According to r2SCAN meta-GGA, Ti substituting for Co at the coincidence interface of Si-terminated CoSi2(111) with Ru(0001) (substituting on the most open Co site, one solute atom per 0.86 nm², matched at 7:13 surface cells, rotated by 5.2°, Ru strained by 2% and 2%) (remark: not checked against measurements; an idealized interface, with no sites tried inside the Ru) has a segregation energy from its most stable form, off the lattice sites beside an empty Co site, in bulk CoSi2 (negative if bound) of -1.08 eV.